Calculated properties

Compound, Symmetry, Case, Functional, Remark, Result
low-density amorphous InGaZnO4 (5.53 g/cm³), -, "O atom (neighbours Ga at 1.91 Å (which has 3 O), Zn at 1.95 Å (3 O), Zn at 2.06 Å (4 O), Zn at 2.14 Å (4 O); 2.7 Å from the defect) at an O vacancy (charge +1; the missing O was bonded to 2 Ga and 3 Zn; nearest metals Ga at 1.6 Å, Zn at 2.3 Å, Zn at 2.4 Å, Ga at 2.4 Å and Zn at 2.4 Å)", LAK on r2SCAN geometries, a learned potential made the glass; this form is never the stable one in HSE06, s-orbital spin population in the atom's PAW sphere 0.009 electrons; l = 1 projected spin population in the atom's PAW augmentation sphere 0.068 electrons
cubic boron phosphide, -, "phosphorus-site silicon, net charge -1 e", PBEsol, -, Si self-force constant (same in all directions) 20.4 eV/Å²
"vacancy-compensated Gd-doped HfO2 (monoclinic, P21/c) with 6.25% Gd on cation sites and 1.56% vacancies on O sites", -, "cell and ions relaxed to zero stress, single Hf30Gd2O63 SQS cell", r2SCAN, not checked against measurements, ε∞ (mean) 4.48
"OH/H-terminated Si(100)-(2×1), one OH and one H per dimer, with the OH groups all on one side of the row", -, "etch step (*Si)2(*SiH)Si(OH) + HF(g) + H2O(g) → (*Si)2(*SiH)SiF + H2O(g) + H2O(g) (HF replacing OH, with H2O as the proton's relay), 1.18 nm² surface cell", ωB97M-V//r2SCAN+rVV10, r2SCAN+rVV10 missed its lab check on barriers; a higher saddle may lie on the way, "activation energy from the adsorbed state 0.78 eV; ETS relative to the separated reactants -0.59 eV; reverse barrier height referenced to the adsorbed products 0.53 eV; overall energy barrier, desorption included (largest energy rise from any state to any later state) 1.04 eV"
the gas-phase dissociative electron attachment e⁻ + GaH2(OMe) → GaH(OMe)⁻ + H, -, -, B2GP-PLYP-D3(BJ)//ωB97X-D3(BJ), not checked against measurements, thermodynamic threshold energy at 0 K 1.87 eV
an isolated pair of neutral H and Mn atoms, -, "lowest electronic state found, head-on collision, by centre-of-mass energy", scalar-relativistic Hartree-Fock, not checked against measurements, minimum internuclear distance at a collision energy of 1 eV 1.243 Å; minimum internuclear distance at a collision energy of 3 eV 1.128 Å; minimum internuclear distance at a collision energy of 10 eV 0.886 Å; minimum internuclear distance at a collision energy of 30 eV 0.644 Å; minimum internuclear distance at a collision energy of 100 eV 0.4342 Å; minimum internuclear distance at a collision energy of 300 eV 0.2835 Å
"NH2/NH-terminated β-Si3N4(0001) (6.0 NH2/nm², 6.0 NH/nm²)", -, "etch step (*N)2TiF2 + H2O(g) → (*N)TiF2(OH) + *NH (H2O breaking the Ti-N back bond; once the site has reacted with 1 HF; Ti in place of the reacting Si atom; the site also has a dative bond to *NH2), 1.50 nm² surface cell", r2SCAN+rVV10, charges from the smooth valence density, net Bader charge on the atoms originating from the gas at the transition state -0.09 e; net charge of the gas-derived atoms from Bader analysis of the adsorbed product state -0.15 e
clean Ru(0001) surface, -, "reaction Hf(OtBu)4 → C16H35HfO4* + H* (by C-H scission; Hf(OtBu)4 = tetrakis(tert-butoxo)hafnium), 10 Pa gas pressure, 1.57 nm² cell", transition-state theory on rev-vdW-DF2//r2SCAN+rVV10, this method missed its lab check on sticking probabilities; with estimated vibrations, Arrhenius activation energy of the surface reaction starting from the adsorbed state at 250 °C 0.44 eV; log10[k(250 °C)/s⁻¹] for the adsorbed precursor state reacting 9.0; log10 of the reverse rate constant in s⁻¹ at 250 °C 5.8; log10 of the reaction probability per surface collision at 250 °C 0.0
gas-phase reaction BMe3(NHMe2) → BMe3 + HNMe2, -, -, a collision-limit estimate on ωB97M-V//PBE0-D3(BJ), not checked against measurements, log10 of an upper bound on the high-pressure rate constant in s⁻¹ at 200 °C 11.5; log10 of an upper bound on the high-pressure rate constant in s⁻¹ at 300 °C 12.9
monoclinic hafnia, P2_1/c, "hafnium-site molybdenum, μ_tot(q = +2) = 0 μB, μ_tot(q = +1) = 1 μB", HISS, such values missed their lab check, "vertical optical emission energy, conduction band to defect, charge +2 before capture 3.38 eV; E_abs for electron photoemission to the conduction band from q = +1 (vertical) 5.43 eV"
dissociative ionization of gaseous SiClI into SiI + Cl⁺ + 2 e⁻ by electron impact, -, -, r2SCAN-D4//ωB97X-D3(BJ), not checked against measurements, thermodynamic threshold energy at 0 K 17.31 eV
wurtzite-structure GaN with 18.8% cation-site occupancy by germanium and 6.25% charge-compensating metal-site vacancies, -, "cell and ions relaxed to zero stress, single Ga36Ge9N48 SQS cell", PBEsol, not checked against measurements, longitudinal acoustic velocity along c (open circuit) 7.61 km/s
clean Si-Co-Si trilayer-terminated CoSi2(111), -, "surface Si atom (bonded to 2 Co and Si, and to C of the adsorbate; 0.1 Å above the adsorbate-free surface's top heavy atom) beside reacted CF (split into C (on Si) and F (on Si)), areal coverage of 0.91 per square nanometer", RPBE ΔSCF on r2SCAN+rVV10 geometries, "its lab check passed, but had no case like this; other products may be lower", "Si 2p3/2 binding energy (referenced to the Fermi level, calibrated to one measured line) 99.22 eV; Si 2p3/2 binding energy shift relative to the substrate peak -0.28 eV"
gaseous PdCp, -, name: (cyclopentadienyl)palladium, ωB97X-D3(BJ), a structure keeps a stray imaginary mode, center-to-ligand d_min(Pd–C) 2.303 Å; longest Pd(center)–C(ligand) distance 2.383 Å
gas-phase dissociative electron attachment e⁻ + MnMe(CO)2 → Mn(CO)2 + CH3⁻, -, -, r2SCAN-D4//ωB97X-D3(BJ), not checked against measurements, thermodynamic threshold energy at 0 K 1.69 eV
amorphous In-Ga-Zn-O (In:Ga:Zn = 1:3:2), -, "O atom (bonded to 2 In, 1 Ga and 1 Zn at 1.94 to 2.37 Å), no defects, quench #4", r2SCAN with semicore states, such values missed their lab check; a learned potential made the glass, ¹⁷O C_Q 4.62 MHz
orthorhombic disilicon dinitride oxide (Si2N2O), Cmc2_1, "vacancy–hydrogen complex (V_{O}–H_{i}), defect charge -2, C1 point symmetry", HSE06 at r2SCAN's lattice, -, bond length r(H–Si) in the defect centre 1.556 Å
a single Ru adatom on Cu(111) with In in a quarter of its top layer, -, -, RPBE, the same calculation in r2SCAN+rVV10 missed its lab check on metal adatoms; functionals disagree on its spin; the added element's arrangement is assumed, adsorption energy relative to the free atom (negative = bound) -3.566 eV
the gas-phase dissociative ionization e⁻ + ZnCl2(NHMe2) → ZnCl(NHMe2) + Cl⁺ + 2 e⁻, -, -, B2GP-PLYP-D3(BJ)//ωB97X-D3(BJ), not checked against measurements, thermodynamic threshold energy at 0 K 17.52 eV
pseudomorphic Cu on O-terminated TiN(111) (1 ML O at the next N positions), -, -, RPBE, the same calculation in r2SCAN+rVV10 missed its lab check on wetting; an idealized termination, "incremental formation energy per atom of layer 1 vs. unstrained bulk metal (negative values indicate wetting) 1.21 eV; incremental formation energy per atom of layer 2 vs. unstrained bulk metal -0.03 eV; incremental formation energy per atom of layer 3 vs. unstrained bulk metal 0.22 eV; difference in surface energy between the 1 ML-covered and clean substrate, film atoms referenced to the bulk metal 2.51 J m⁻²; binding energy per atom of the first monolayer relative to free atoms (positive = bound) 1.83 eV"
amorphous In-Ga-Zn-O (In:Ga:Zn = 2:1:1), -, "O atom (bonded to 1 In and 3 Zn; 3.11 Å from the defect) at interstitial H (charge +1; as a hydroxyl; nearest metals Ga at 2.5 Å, Zn at 2.6 Å, In at 2.7 Å, Zn at 2.8 Å and In at 3.0 Å)", r2SCAN, "not checked against measurements; a learned potential made the glass; includes a lasting rearrangement of the glass; without the cell's charged background, about 0.2 eV higher per unit of positive charge; with the core hole its sign may differ", "initial-state O 1s core-level binding energy shift relative to the O average in the defect-free film 0.14 eV; O 1s binding energy shift in the initial-state approximation, relative to the same atom without the defect -0.03 eV"
free-standing rock-salt (Fm-3m) ZnO(110) slab with 9 cation layers, -, pristine surface, r2SCAN+rVV10, the same calculation in HSE06 missed its lab check; the k-mesh can miss a band edge, ionization energy (IE) from the bulk VBM to the mean vacuum level of the two faces 5.59 eV
F_O in amorphous In-Zn oxide (In:Zn = 1:2), -, "at an O site with original bond lengths of 1.92, 1.99 and 2.08 Å (Zn–O) and 2.10 Å (In–O)", HSE06 (relaxed in HSE06), a learned potential made the glass; not checked against measurements; one site in one model; a lower form of another sort isn't counted, transition level ε(+/-) measured down from the CBM -0.91 eV
bare NiAl(110), -, "reaction HfCl4 → HfCl3* + Cl* at a full inhibitor layer of aniline (bound by aniline → C6H6N* + ½ H2; 4.3 per nm²), less one molecule per cell,, 0.92 nm² cell, gas at 10 Pa", transition-state theory on rev-vdW-DF2//r2SCAN+rVV10, "not checked against measurements; from a constrained structure, not a true saddle; the product can fall back, so it assumes a further step that takes 1 s; the top may be a constrained point on the way into the layer; with estimated vibrations", "log10 of the site-normalized net reaction rate in s⁻¹ at 150 °C, with competing channels neglected -8.5; log10 of the site-normalized net reaction rate in s⁻¹ at 250 °C, with competing channels neglected -9.3; log10 of the site-normalized net reaction rate in s⁻¹ at 350 °C, with competing channels neglected -9.8"